According to harmonic transition-state theory on optB88-vdW//rev-vdW-DF2, amidine formation on Ru(10-15) via Me-amd(ad) + CH3OH(ad) → HMe-amd(ad) + CH3O(ad) (HMe-amd: N,N'-dimethylacetamidine, Me-amd: N,N'-dimethylacetamidinate) (remark: the same calculation in rev-vdW-DF2 missed its lab check on barriers; no saddle, as the path falls straight to the products) has a lg(k_f/s⁻¹) at 200 °C, site-normalised, unit coverages of 8.8, a lg(k_f/s⁻¹) at 300 °C, site-normalised, unit coverages of 9.3, a lg(k_f/s⁻¹) at 400 °C, site-normalised, unit coverages of 9.6 and a log10 of the reverse reaction rate per site in s⁻¹ at unit coverages and 300 °C of 7.8.
At the harmonic transition-state theory on RPBE//rev-vdW-DF2 level, the reaction AlHF* → AlH* + F* on Mo(110) shows a log10 of the forward rate coefficient in s⁻¹ at 200 °C of -0.7, a log10 of the forward rate coefficient in s⁻¹ at 300 °C of 1.6, a log10 of the forward rate coefficient in s⁻¹ at 400 °C of 3.3 and a log10 of the reverse reaction rate per site in s⁻¹ at unit coverages and 300 °C of 10.5.
According to harmonic transition-state theory on optB88-vdW//rev-vdW-DF2, the reaction BF* + H* → HF* + B* on Rh(111) (remark: the same calculation in rev-vdW-DF2 missed its lab check on barriers) has a lg(k_f/s⁻¹) at 200 °C, site-normalised, unit coverages of -13.1, a lg(k_f/s⁻¹) at 300 °C, site-normalised, unit coverages of -8.4, a lg(k_f/s⁻¹) at 400 °C, site-normalised, unit coverages of -5.2 and a log10 of the reverse reaction rate per site in s⁻¹ at unit coverages and 300 °C of 9.6.
At the harmonic transition-state theory on optB88-vdW//rev-vdW-DF2 level, the decomposition of adsorbed Ir(acac)(CO) to adsorbed Ir(CO) and adsorbed acetylacetonate on the (111) surface of iridium (acac: acetylacetonate) (remark: the same calculation in rev-vdW-DF2 missed its lab check on barriers; the saddle has no imaginary mode on a rigid slab) shows a log10 of the forward rate coefficient in s⁻¹ at 200 °C of 4.4, a log10 of the forward rate coefficient in s⁻¹ at 300 °C of 5.8, a log10 of the forward rate coefficient in s⁻¹ at 400 °C of 6.8 and a log10 of the reverse reaction rate per site in s⁻¹ at unit coverages and 300 °C of 10.5.